monoclinic manganese gallate (space group C2/m), (010) facet, 6.0 Å film
functional: r2SCAN+rVV10
remark: not the ground state
largest single-site spin moment (m_max): 4.325 Bohr magnetons

cubic IrV₃ (space group Fm3̄m), (110) facet, 8.4 Å film
functional: optB88-vdW
remark: doubtful: it includes the strain energy of another functional's geometry
surface energy: 3.0 J/m2

BaLaAu2Zn2 (space group P-3m1), In substituting for Zn, 1 in 8
functional: AM05
remark: doubtful: it includes the strain energy of another functional's geometry
ΔE_sub: -0.2 eV

monoclinic C₃GeSi₇Sn (space group Cm)
functional: MS2
average DOS within approximately ±0.4 eV of the Fermi level: 0.157 states/eV per atom

YNbN2 (space group Pnma), (100) surface, 5.6 Å film
functional: HSE
calculated band gap: 0.3 eV

tetragonal Co₃ScTi₂ (space group P4/mmm), (101) facet, 11.3 Å film
functional: r2SCAN+rVV10
remark: doubtful: it includes the strain energy of another functional's geometry
surface energy: 2.7 J/m2

Mg3V2O8 (space group R-3m), (0001) surface, 4.6 Å film
functional: MS2
conduction band minimum below the vacuum level: 3.3 eV

K4ZnP2 (space group R-3m)
functional: revTPSS
formation energy from the elements: -0.4 eV per atom

hexagonal Mg₃Sc₃Y (space group P6₃/m)
functional: HSE
remark: doubtful: it includes the strain energy of another functional's geometry
formation energy from the elements: 0.0 eV per atom

CoC4N2H4Cl2, sheet
functional: r²SCAN
remark: doubtful: the run may have ended in a false, metastable or unconverged electronic or spin state
conduction band minimum below the vacuum level: 4.3 eV

triclinic Cd₂SSe (space group P1̄), Cl on the S site (Cl_S) (site 1 of 2), 1 in 9
functional: r²SCAN
remark: doubtful
ΔE_sub: -0.8 eV

tetragonal gallium(III) phosphide (space group P4₂/mnm), As on the P site (As_P), 1 in 16
functional: r²SCAN
lattice parameter along the a axis: 6.671 Å
c-axis length: 3.866 Å
mean dopant-site bond length (CN = 4): 2.434 Å
atomic volume change ΔΩ/Ω_0: 0.826 %